DFT results

(110) surface of tungsten with a 2×1 superstructure of oxygen in threefold hollows at half-monolayer coverage, surface W atom (bonded to 2 O, H and 10 W; 1.2 Å below the adsorbate-free surface's top heavy atom; one of 2 alike) beside the adsorbed product of the step H2 → H* + H* (H2 dissociates at a bond to H), 0.88 nm⁻² coverage | r2SCAN ΔSCF on r2SCAN+rVV10 geometries (remark: its lab check passed, but had no case like this; the product may have lower forms) | core-level W 4f7/2 binding energy (from the Fermi level, calibrated to one measured line): 31.81 eV | core-level W 4f7/2 binding-energy shift (relative to the substrate's own line): 0.42 eV | initial-state part of the W 4f7/2 shift (relative to the substrate's own line): 0.55 eV | final-state (screening) part of the W 4f7/2 shift (relative to the substrate's own line): -0.13 eV